Ni$_3$RhGe$_3$Sb in Pm / r²SCAN / magnetization M: 0.0 μB/atom
Au3Sn in Pmmn / r²SCAN / atomic volume: 19 Å^3/atom
Zn$_2$Ni$_3$GaO$_8$ in R3m / r²SCAN / ΔE$_f$: -1.4 eV atom⁻¹
SrNdCrO$_4$ in I4mm / r2SCAN+U (remark: 4f moments left out) / energy difference ΔE = E(AFM) − E(FM) with both states in the same structure: -87.7 meV per magnetic atom / change in the magnetic energy difference (antiparallel minus parallel) per 1% volume increase: 3.74 meV per magnetic atom / FM/AFM ratio of local magnetic moment magnitudes: 1.01 / relative volume excess of the ferromagnetic state over the antiparallel spin state: 0.40 % / fraction of the energy advantage of antiparallel over parallel spins lost on a 1% increase in volume: 4.3 % / energy difference E$_{FM}$ − E$_{AFM}$ at the same geometry: 88 meV per magnetic atom
Cu$_2$HfBr$_6$ in R$\bar{3}$ / r2SCAN+rVV10 / magnetization M: 0.0 μB/atom
KFe$_4$O$_7$ in P312 / r2SCAN+U / formation energy with respect to competing phases: 28 meV/atom / Fermi-level density of states: 0.28 per eV per atom
ThCo$_2$B$_2$ in Fddd / r²SCAN / calculated E$_{gap}$: 0.0 eV
Cu$_4$O$_4$F in C2/c / r²SCAN / atomic volume: 11 Å^3/atom
Tl$_5$Br$_{13}$ in F23 / r2SCAN+rVV10 / atomic volume: 39 Å^3/atom
Cs$_2$GeSi in P$\bar{4}$2m / r²SCAN / ΔE$_f$: 0.0 eV atom⁻¹
Ca$_3$NF$_3$ in Pm$\bar{3}$m / r²SCAN / G: 57 GPa / Young modulus: 139 GPa
KAg$_2$FeV$_2$O$_8$ in P$\bar{3}$m1 / r2SCAN+rVV10 / ΔE$_f$: -1.9 eV atom⁻¹
MgBeSe$_2$ in I$\bar{4}$2d / r2SCAN with spin-orbit coupling / spin-orbit split-off energy Δ$_{SO}$ (r2SCAN): 0.401 eV / spin splitting at the top of the valence band with the r2SCAN meta-GGA: 0.000 meV / Rashba spin-orbit coupling strength at the top of the valence band in r2SCAN: 0.04 eV Å / r2SCAN spin splitting at the conduction band minimum: 0.000 meV / CBM Rashba splitting parameter calculated with r²SCAN: 0.00 eV Å
KAlICl3 in Pna21 / r²SCAN / ΔE$_f$: -1.8 eV atom⁻¹
RbIF$_8$ in I4mm / r²SCAN / atomic volume: 16 Å^3/atom
Rh$_4$Pt$_4$Sb in I4/mmm / r²SCAN / G: 89.5 GPa / Young modulus: 240 GPa